ordered Ga<sub>0.5</sub>Al<sub>0.5</sub>As<sub>0.5</sub>Sb<sub>0.5</sub> (P3m1), -1.5% biaxial strain in the (0001) plane; PET-MAD-S 1.6 (machine-learned potential); average volume per atom 25.5 A^3/atom
ordered In<sub>0.6</sub>Al<sub>0.4</sub>P<sub>0.2</sub>Sb<sub>0.8</sub> (R3m); DFT-PBEsol; average volume per atom 30.5 A^3/atom